Simulation summary

Q: What does r2SCAN give for CaGaAl2 in Pnma?
A: The plasma frequency is 3.19 eV, the rms Fermi velocity is 5.37 ×10⁵ m/s, the resistivity times mean free path is 28.3 ×10⁻¹⁶ Ω m², the lowest plasma frequency is 1.79 eV, the highest plasma frequency is 4.73 eV and the resistivity times mean free path along best axis is 14.0 ×10⁻¹⁶ Ω m².

Task: estimate the r2SCAN+rVV10 result for Hf3Bi2Te2 in C2/m, no. 12.
Answer: plasma frequency 3.44 eV, rms Fermi velocity 4.50 ×10⁵ m/s, resistivity times mean free path 19.8 ×10⁻¹⁶ Ω m², lowest plasma frequency 1.24 eV, highest plasma frequency 4.39 eV and resistivity times mean free path along best axis 12.8 ×10⁻¹⁶ Ω m²